Simulation summary

We ran BEEF-vdW on a Mg2Cd3S3Se2(11-20) slab [R3m] (8.3 Å thick film) and found that its E_vac − E_VBM is 6.12 eV.
When Zr replacing Ag (Zr_Ag) in L12 Pt3Ag (1 in every 8 substituted) is calculated with BEEF-vdW (remark: doubtful: it includes the strain energy of another functional's geometry), the substitutional energy is -4.41 eV.
We ran r2SCAN meta-GGA on a neutral F-site vacancy (V_F) (site 2 of 6) in a sheet of MnAs2F12 (periodic cell with 45 atoms) (remark: doubtful) and found that its E_vac − E_VBM is 8.25 eV.
When a LaTi2Ga4(100) slab [I4/mmm] (13.7 Å thick film) is calculated with r2SCAN+SOC, the work function Φ is 4.36 eV.